Calculated properties

crystal; symmetry; case; method; remark; result; lab value
trigonal Ti2Mo5CrN8; P3m1, #156; under biaxial strain of +3% in the (0001) plane; PBE; -; "lattice constant a 2.935 Å; lattice constant c 21.92 Å; density 7.512 g/cm³; mean distance to the nearest neighbour 2.160 Å; shortest distance from N to its first shell of neighbours 2.105 Å; longest distance from N to its first shell of neighbours 2.256 Å"; -
orthorhombic Sr3Fe2Ni4P6; Immm, #71; -; PBE; -; "lattice constant a 3.848 Å; lattice constant b 11.43 Å; lattice constant c 11.55 Å"; -
Zn3S2Se; Imm2; -2% biaxial strain in the (010) plane; PBEsol; -; "lattice constant a 3.777 Å; lattice constant b 11.76 Å; lattice constant c 5.339 Å; density 4.752 g/cm³; mean distance to the nearest neighbour 2.323 Å; shortest distance from Zn to its first shell of neighbours 2.307 Å"; -
In3PAs2; P3m1; +3% biaxial strain in the (0001) plane; PBE; -; "lattice constant a 4.440 Å; lattice constant c 10.39 Å; density 4.916 g/cm³; mean distance to the nearest neighbour 2.644 Å; shortest distance from P to its first shell of neighbours 2.586 Å; longest distance from P to its first shell of neighbours 2.672 Å"; -
NbSSe; P3m1; +2.4% biaxial strain in the (0001) plane; PBE+D3(BJ); -; "lattice constant a 3.438 Å; lattice constant c 23.44 Å; density 5.645 g/cm³; mean distance to the nearest neighbour 2.534 Å; shortest distance from S to its first shell of neighbours 2.477 Å; longest distance from S to its first shell of neighbours 2.497 Å"; -
tetragonal SrFe2PbO6; P4/mmm, #123; 2 GPa; LDA; -; "lattice constant a 3.752 Å; lattice constant c 7.502 Å; density 7.901 g/cm³; mean distance to the nearest neighbour 2.026 Å; shortest distance from Sr to its first shell of neighbours 2.637 Å; longest distance from Sr to its first shell of neighbours 2.653 Å"; -
bcc molybdenum; -; 1.5 GPa; r²SCAN; -; "lattice constant a 3.148 Å; density 10.22 g/cm³; mean distance to the nearest neighbour 2.726 Å; shortest distance from Mo to its first shell of neighbours 2.726 Å; longest distance from Mo to its first shell of neighbours 2.726 Å; change in volume -0.540 %"; "Mo (Im-3m) at ambient pressure: density = 10240 kg/m³; Mo (bcc, Im-3m) at ambient pressure: a = 3.14 Å (293 K)"
Cr3TaCN3; P3m1; -; PBEsol; -; "lattice constant a 2.761 Å; lattice constant c 10.56 Å; density 9.311 g/cm³; mean distance to the nearest neighbour 2.038 Å; shortest distance from N to its first shell of neighbours 2.014 Å; longest distance from N to its first shell of neighbours 2.187 Å"; -
hexagonal TiMoCo6; P-6m2, #187; -; r²SCAN; -; "lattice constant a 5.035 Å; lattice constant c 4.056 Å; density 9.274 g/cm³; mean distance to the nearest neighbour 2.442 Å; shortest distance from Mo to its first shell of neighbours 2.519 Å; longest distance from Mo to its first shell of neighbours 2.524 Å"; -
FeMg3S8; R-3; -1.5% biaxial strain in the (11-20) plane; PBEsol; -; "lattice constant a 8.205 Å; lattice constant c 10.05 Å; density 3.233 g/cm³; mean distance to the nearest neighbour 2.222 Å; shortest distance from Fe to its first shell of neighbours 2.267 Å; longest distance from Fe to its first shell of neighbours 2.293 Å"; -
trigonal GaAlN2; P3m1, #156; -; PBEsol; -; "lattice constant a 3.148 Å; lattice constant c 5.100 Å; density 4.731 g/cm³; mean distance to the nearest neighbour 1.910 Å; shortest distance from Ga to its first shell of neighbours 1.935 Å; longest distance from Ga to its first shell of neighbours 1.962 Å"; -
orthorhombic WMoSe2Te2; Imm2, #44; -; PBE+D3(BJ); -; "lattice constant a 3.389 Å; lattice constant b 26.75 Å; lattice constant c 5.843 Å; density 8.689 g/cm³; mean distance to the nearest neighbour 2.593 Å; shortest distance from W to its first shell of neighbours 2.538 Å"; -
BaPbZr2O6; P4/mmm; +3% uniaxial strain along [110]; PBEsol; -; "lattice constant a 4.207 Å; lattice constant c 8.292 Å; density 7.054 g/cm³; mean distance to the nearest neighbour 2.249 Å; shortest distance from Pb to its first shell of neighbours 2.913 Å; longest distance from Pb to its first shell of neighbours 3.036 Å"; -
hcp Cd; P63/mmc; +2% biaxial strain in the (0001) plane; PBE; -; "lattice constant a 3.096 Å; lattice constant c 5.560 Å; density 8.088 g/cm³; mean distance to the nearest neighbour 3.096 Å; shortest distance from Cd to its first shell of neighbours 3.096 Å; longest distance from Cd to its first shell of neighbours 3.305 Å"; "unstrained Cd (P63/mmc): a = 2.98 Å; unstrained Cd (hcp, P63/mmc): density = 8650 kg/m³ (293 K)"
orthorhombic WTiO4; Pmn21, #31; -; PBE; -; "lattice constant a 2.865 Å; lattice constant b 9.613 Å; lattice constant c 4.812 Å; density 7.410 g/cm³; mean distance to the nearest neighbour 1.951 Å"; -
GeSi5; P3m1; -; PBE; -; "lattice constant a 3.898 Å; lattice constant c 19.06 Å; density 2.821 g/cm³; mean distance to the nearest neighbour 2.373 Å; shortest distance from Si to its first shell of neighbours 2.361 Å; longest distance from Si to its first shell of neighbours 2.423 Å"; -
monoclinic Sr4MgTi3O10; Cm, #8; -; PBEsol; -; "lattice constant a 5.423 Å; lattice constant b 5.415 Å; lattice constant c 17.41 Å; density 4.407 g/cm³; mean distance to the nearest neighbour 2.064 Å; β of the conventional cell 90.05 °"; -
orthorhombic CdCuZnTe3; Imm2, #44; +0.5% strain applied along the [010] axis; PBEsol; -; "lattice constant a 4.277 Å; lattice constant b 4.330 Å; lattice constant c 18.50 Å; density 6.049 g/cm³; mean distance to the nearest neighbour 2.608 Å; shortest distance from Cd to its first shell of neighbours 2.785 Å"; -
cubic caesium hexafluoronickelate(IV); Fm-3m, #225; -; PBEsol; -; "lattice constant a 8.837 Å; density 4.220 g/cm³; mean distance to the nearest neighbour 2.095 Å"; a = 8.92 Å (cubic)
tetragonal TiTaN2; P4/mmm, #123; under biaxial strain of +2% in the (001) plane; PBEsol; -; "lattice constant a 3.108 Å; lattice constant c 4.259 Å; density 10.37 g/cm³; mean distance to the nearest neighbour 2.129 Å; shortest distance from Ta to its first shell of neighbours 2.129 Å; longest distance from Ta to its first shell of neighbours 2.198 Å"; -
rhombohedral TiSi6C7; R3m, #160; -; PBEsol; -; "lattice constant a 3.104 Å; lattice constant c 53.84 Å; density 3.332 g/cm³; mean distance to the nearest neighbour 1.897 Å; shortest distance from Ti to its first shell of neighbours 1.977 Å; longest distance from Ti to its first shell of neighbours 2.056 Å"; -
orthorhombic MnNiSSe; Pmc21, #26; +0.5% strain applied along the [100] axis; PBEsol; -; "lattice constant a 3.743 Å; lattice constant b 5.585 Å; lattice constant c 6.507 Å; density 5.485 g/cm³; mean distance to the nearest neighbour 2.209 Å; shortest distance from Se to its first shell of neighbours 2.349 Å"; -
trigonal MgZn2O3; P3m1, #156; -; PBEsol; -; "lattice constant a 3.252 Å; lattice constant c 15.47 Å; density 4.757 g/cm³; mean distance to the nearest neighbour 1.970 Å; shortest distance from Zn to its first shell of neighbours 1.972 Å; longest distance from Zn to its first shell of neighbours 1.984 Å"; -
hexagonal GeSiO4; P-6m2, #187; -; PBEsol; doubtful; "lattice constant a 5.474 Å; lattice constant c 8.938 Å"; -
orthorhombic Mn4GaAlB4; Cmmm, #65; under biaxial strain of +2% in the (010) plane; PBEsol; -; "lattice constant a 2.939 Å; lattice constant b 10.87 Å; lattice constant c 5.731 Å; density 6.525 g/cm³; mean distance to the nearest neighbour 2.004 Å; shortest distance from Mn to its first shell of neighbours 2.144 Å"; -
hexagonal manganese monotelluride; P63/mmc, #194; under biaxial strain of +1.5% in the (11-20) plane; PBEsol; -; "lattice constant a 4.007 Å; lattice constant c 6.282 Å; density 7.027 g/cm³; mean distance to the nearest neighbour 2.777 Å; shortest distance from Mn to its first shell of neighbours 2.777 Å; longest distance from Mn to its first shell of neighbours 3.141 Å"; "unstrained MnTe (NiAs type (B8), P63/mmc): a = 4.13, c = 6.71 Å; unstrained MnTe (hexagonal, P63/mmc): density = 6 g/cm³ (298 K)"
monoclinic TaNb2VC2; Cm, #8; +2.4% strain applied along the [100] axis; r²SCAN; -; "lattice constant a 11.30 Å; lattice constant b 3.059 Å; lattice constant c 5.326 Å; density 9.130 g/cm³; mean distance to the nearest neighbour 2.126 Å; shortest distance from Ta to its first shell of neighbours 2.156 Å"; -
tetragonal Ti3Ta2Al11; P4mm, #99; -; PBEsol; -; "lattice constant a 3.886 Å; lattice constant c 16.55 Å; density 5.328 g/cm³; mean distance to the nearest neighbour 2.749 Å"; -
copper dibromide; -; 2D sheet; PBE; doubtful; "lattice constant a 3.501 Å; lattice constant b 8.106 Å"; -
trigonal Ba3Si6N4O9; P3, #143; under biaxial strain of -1.5% in the (0001) plane; PBEsol; -; "lattice constant a 7.166 Å; lattice constant c 6.862 Å; density 4.247 g/cm³; mean distance to the nearest neighbour 1.788 Å; shortest distance from Ba to its first shell of neighbours 2.639 Å; longest distance from Ba to its first shell of neighbours 3.171 Å"; -
hexagonal Fe7Ni; P-6m2, #187; -; PBEsol; -; "lattice constant a 2.432 Å; lattice constant c 15.53 Å; density 9.386 g/cm³; mean distance to the nearest neighbour 2.380 Å; shortest distance from Fe to its first shell of neighbours 2.368 Å; longest distance from Fe to its first shell of neighbours 2.457 Å"; -
rhombohedral K4Mg2Ni6Au; R-3m, #166; -; PBE; -; "lattice constant a 5.333 Å; lattice constant c 34.37 Å"; -